Calculated properties

crystal	system	functional	shortest adsorbate-to-substrate C–Mo bond distance [angstrom]
atomic C coadsorbed with 6.2 preadsorbed Br atoms per nm² on Mo(110)	slab cell with a surface area of 1.12 nm²	rev-vdW-DF2	1.99